CoMn2Ti3 (space group P4/mmm) | DFT (r2SCAN) | elastic tensor component C11: 265 GPa | elastic tensor component C12: 94.4 GPa | elastic tensor component C13: 62.7 GPa | elastic tensor component C33: 253 GPa | elastic tensor component C44: 53.4 GPa | elastic tensor component C66: 66.1 GPa
Ga4CaSr2 (space group Immm) | DFT (r2SCAN) | bulk modulus B: 37 GPa